Computed values

## trigonal Nb5Mo4 intermetallic (space group P-3m1)
r2SCAN results
atomic volume: 16.8 Å^3/atom

## rhombohedral Mg5Y intermetallic (space group R32), neutral vacancy on the magnesium sublattice (next to 9 Mg and 3 Y), 24-site supercell
r2SCAN results
density of states within about 0.4 eV of the Fermi energy: 0.664 states/eV per atom

## monoclinic MnPt4Fe2Co3 intermetallic (space group P2/m)
N12 results
remark: doubtful: it includes the strain energy of another functional's geometry
E_f: -0.06 eV atom⁻¹

## monoclinic Ni4Au2Sn7 intermetallic (space group C2/m)
WC results
density of states within about 0.4 eV of the Fermi energy: 0.389 states/eV per atom